Computed values

## first reaction intermediate formed when the OH⁻ ion cleaves the Ge-Si bond of Ge(SiH₃)(OH)F-SiH₃ (a model cluster for SiGe) in aqueous solution, 3 further explicit waters, etchant at 1 mol/L, associative path; at this point: adduct
ωB97M-V/SMD//B3LYP-D4 results
Wiberg index of the scissile Ge–Si bond to the leaving group: 0.94
central Ge atomic charge (IAO): 0.87 e
leaving-silicon IAO charge: 0.42 e

## the third transition state in the aqueous oxidation of the Ge-Si bond of Ge(OH)3-SiH3 (a cluster model of SiGe) by peracetic acid with HF, 3 further explicit waters, etchant at 1 mol/L, its parts already together, multistep oxidation; at this point: H transfer
ωB97M-V/SMD//B3LYP-D4 results
Wiberg index of the scissile Ge–Si bond to the leaving group: 0.81
central Ge atomic charge (IAO): 1.21 e
leaving-silicon IAO charge: 0.69 e

## the first intermediate in the aqueous oxidation of the Ge-Si bond of Ge(OH)-Si at a corner of a ten-atom cage cut from silicon and capped with H, as on a (111) face, with Si elsewhere (a cluster model of SiGe) by H2O2, 3 further explicit waters, etchant at 1 mol/L, multistep oxidation; at this point: with the bond whole
ωB97M-V/SMD//B3LYP-D4 results
Wiberg index of the scissile Ge–Si bond to the leaving group: 0.88
central Ge atomic charge (IAO): 0.20 e
leaving-silicon IAO charge: 0.61 e

## the second transition state in the aqueous oxidation of the Ge-Si bond of GeH(SiH3)2-SiH3 (a cluster model of SiGe) by H2O2 with NH3, 3 further explicit waters, etchant at 1 mol/L, its parts already together, multistep oxidation; at this point: Ge-O forms, Ge-Si breaks, O-O breaks and 2 H transfers
ωB97M-V/SMD//B3LYP-D4 results
Wiberg index of the scissile Ge–Si bond to the leaving group: 0.40
central Ge atomic charge (IAO): -0.31 e
leaving-silicon IAO charge: 0.83 e
WBI of the forming Ge–O bond: 0.12

## first reaction intermediate formed when the OH⁻ ion cleaves the Ge-Si bond of Ge(SiH₃)(OH)₂-SiH₃ (a model cluster for SiGe) in aqueous solution, 4 further explicit waters, etchant at 1 mol/L, associative path; at this point: adduct
ωB97M-V/SMD//B3LYP-D4 results
Wiberg index of the scissile Ge–Si bond to the leaving group: 0.93
central Ge atomic charge (IAO): 0.87 e
leaving-silicon IAO charge: 0.39 e